Ni2Ge in P-62m, (0001) facet, no spin; PBEsol; surface formation energy 1.78 J m-2
Y2Mo2O7 in I4_1/a; r2SCAN+U; enthalpy of formation -2.96 eV per atom
delafossite CuAlO2 in R-3m; an optimally tuned hybrid (PBE-based); optimally tuned short-range exact-exchange fraction 26.0 %; spread Ω of the Wannier function used in the optimal tuning 0.91 Å²
CuBe3 in R3m, (01-12) facet; r2SCAN; surface formation energy 2.35 J m-2
Mg4ZnO5 in Cmcm; HSE06; computed VBM–CBM gap 4.08 eV
Rb2LuHfO3N in Pnma, (0 0 1) facet; r2SCAN+rVV10; ionisation potential from a semi-local functional 1.78 eV; electron affinity χ from a semilocal functional -1.11 eV
CsCu5O3 in R-3m; r2SCAN+U+rVV10; crystallographic density D_x 4.43 g cm⁻³; formation energy with respect to competing phases 91 meV per atom
ScPb2 in P6_222; HSE06; magnetization M 0.00 μB per atom
Sc2Tc3Ge in P6_3/mmc; r2SCAN; average volume per atom 16.7 Å3/atom
Ti3Cr2Tc2 in R-3m, (0001) facet; r2SCAN; surface formation energy 2.41 J m-2
LaBi11W4Te4O42 in P1, neutral vacancy on the oxygen sublattice; r2SCAN+U; net moment change per monovacancy (ΔM_vac) 0.00 μB
LiMg7Hg23BS32 in P1; HSEsol; computed VBM–CBM gap 1.31 eV
CuV2O6 in P2_1/c; r2SCAN+U; enthalpy of formation -1.99 eV per atom
KZr2ON2 in P3m1; r2SCAN; average volume per atom 13.8 Å3/atom
MgHf2Ti3N6 in C2/m, pair: Mg Ti; PET-MAD, in a cluster expansion on structures that the potential relaxed and DFT didn't; disordering temperature from a cluster expansion fitted to a machine-learning potential 470 K; temperature of complete disorder from a cluster expansion fitted to a machine-learned potential 2640 K; antisite fraction at 1000 K from an MLIP-based cluster expansion 53 %; ordering energy from an MLIP-based cluster expansion 10 meV per atom
dry ice (CO2); r2SCAN+rVV10; shear modulus 6 GPa; tensile modulus 16 GPa; vs lab value: Young's modulus = 13.12 GPa (solid, 80 K)